Task: estimate the r2SCAN+rVV10 result for Cr3VCl8 in C2/m.
Answer: computed band gap E$_{g}$ 0.94 eV

Q: What does r²SCAN give for CsAuS in Cmcm, No. 63?
A: The formation energy per atom is -0.91 eV/atom.

Task: estimate the r²SCAN result for ScPtAl$_{2}$ in Cmcm, No. 63.
Answer: net magnetization 0.00 Bohr magnetons per atom

Experiment gives Ni3Sn (LT, P63/mmc) a formation enthalpy of -93.8 kJ/mol (298 K).
Q: What does r²SCAN give for Ni$_{3}$Sn in Pmmn, No. 59?
A: The formation energy per atom is -0.12 eV/atom.